DFT results

α-cristobalite SiO2(101) surface with 4.9 single silanol groups per nm², Ta atom (bonded to 5 I, and to O of the surface) of intact adsorbed TaI5, at a coverage of 0.61/nm²; PBEsol ΔSCF on r2SCAN+rVV10 geometries (remark: not checked against measurements; less sure for a transition metal in a compound); Ta 4f7/2 CLS relative to Ta coordinated to 5 I in an isolated TaI5 molecule -0.31 eV
a free-standing (001) film of 2 cation layers cut from polar orthorhombic (Pca21) HfO2, polar axis c, with 1 × (OH⁻ added on the positive face and H⁺ added on the negative face) per 26 Å² cell; LDA on r2SCAN+rVV10 geometries (remark: not checked against measurements; it may have no barrier to the lower form; only metastable); surface formation energy (mean of both faces, relative to the crystal and free H2O at 0 K) 1.25 J m⁻²; relative energy ΔE taking the bulk m-phase (P21/c) and isolated H2O at 0 K as zero 1074.1 meV per cation
YAG (Y3Al5O12) [Ia-3d], interstitial Au; DD-RSH-CAM; r_min(Au–O), charge state q = +5 1.91 Å; r_min(Au–O), charge state q = +4 1.91 Å; r_min(Au–O), charge state q = +3 1.88 Å; r_min(Au–O), charge state q = +1 1.96 Å; r_min(Au–O), charge state q = -1 2.35 Å
Si [Fd-3m, cubic], Tl_Si at the extrinsic Frank partial, Burgers vector 1/3⟨111⟩, line along ⟨110⟩, fault plane (111), core structure: 5/7 ring, with every atom fourfold, one defect per 15.4 Å of line; DFT (r2SCAN); nearest-neighbor distance of Tl in bulk, q = -1 2.53 Å; Löwdin partial charge of Tl in the bulk for the -1 charge state -0.22 e